First-principles data

- monoclinic Rb₂Au₂I₅Cl in Cm, under biaxial strain of -2% in the (100) plane: HSE06@PBE calculated band gap 0.81 eV
- cubic perovskite PbTiO₃, Pm-3m starting model: DFT-r2SCAN calculated band gap 1.92 eV
- tetragonal TaAg in P4/nmm: AM05 calculated band gap 0.00 eV
- rhombohedral Al₄Hf₂C₅ in R-3m: r²SCAN+SOC calculated band gap 0.00 eV
- rhombohedral MoSTe in R3m, under biaxial strain of +1.2% in the (0001) plane: PBE+D3(BJ) calculated band gap 0.33 eV
- GeSi5N8 in R-3m, at 1.5 GPa: DFT-PBE calculated band gap 2.41 eV
- cubic Sn₃SiC₄ in P-43m: GW (G0W0@PBEsol) calculated band gap 2.21 eV
- cubic CoAuCuIn in F-43m: revPBE calculated band gap 0.00 eV
- tetragonal NbNi₉Al₂ in P4/mmm: DFT-PBEsol calculated band gap 0.00 eV
- SnSi3C4 in P-43m, +1.6% uniaxial strain along [111], other dimensions held: GW (G0W0@PBE) calculated band gap 2.34 eV
- 4H-SiC in P6₃mc: HSE06@PBE calculated band gap 3.20 eV [experimental value: band gap = 3.3 eV (4H, indirect)]
- BSb, sheet, +1% biaxial strain in its plane: HSE06@PBE calculated band gap 0.60 eV